Calculated properties

We ran r2SCAN (on a learned potential's structures, which DFT didn't relax again where its forces were small, with any size correction from that potential's own relaxations) on vacancy-ordered double perovskite Cs2SnBr6 (ion: Br, by: vacancy, directions: 1) and found that its Br vacancy migration barrier is 1.11 eV.